Simulation summary

We ran Stillinger-Weber (force field) on a 2D sheet of MoWS2Se2 (remark: doubtful: the cell and its end members may not have kept one structure) and found that its E_mix (reference: WSSe and MoSSe sheets of the same type) is 0.063 meV atom⁻¹.
We ran GFN1-xTB (tight binding) on a 2D sheet of Mo3WS4Se4 (remark: doubtful: the cell and its end members may not have kept one structure) and found that its E_mix (reference: WSSe and MoSSe sheets of the same type) is -2.337 meV atom⁻¹.